Task: estimate the DFT-PBEsol result for Nb2Pb (space group #139) (remark: without LO-TO splitting).
Answer: maximum zone-center phonon frequency (no LO-TO splitting) 205 cm-1

Q: What does DFT-r2SCAN give for Cd2SnGeAs4 (space group #121) (remark: without LO-TO splitting)?
A: The maximum zone-center phonon frequency (no LO-TO splitting) is 261 cm-1.

Q: What does DFT-HSE06 give for RbK3Na2Sb2 (space group #156) (remark: without LO-TO splitting)?
A: The maximum zone-center phonon frequency (no LO-TO splitting) is 149 cm-1.

Task: estimate the PBE0 result for Li2BaCaP2 (space group #164) (remark: without LO-TO splitting).
Answer: maximum zone-center phonon frequency (no LO-TO splitting) 414 cm-1

Q: What does DFT-PBEsol give for LaZrNi4Ga2 (space group #187) (remark: without LO-TO splitting)?
A: The maximum zone-center phonon frequency (no LO-TO splitting) is 245 cm-1.

Task: estimate the DFT-PBEsol result for LaMnSbO6 (space group #149) (-3% biaxial strain in (10-10), no Poisson relaxation) (remark: without LO-TO splitting).
Answer: maximum zone-center phonon frequency (no LO-TO splitting) 713 cm-1

Q: What does SevenNet-0+D3(BJ) (machine-learned potential) give for Li2ZrO3 (space group Cmmm) (remark: without LO-TO splitting)?
A: The maximum zone-center phonon frequency (no LO-TO splitting) is 632 cm-1.

Q: What does DFT-PBEsol give for HfPdSi (space group #62) (remark: without LO-TO splitting)?
A: The maximum zone-center phonon frequency (no LO-TO splitting) is 369 cm-1.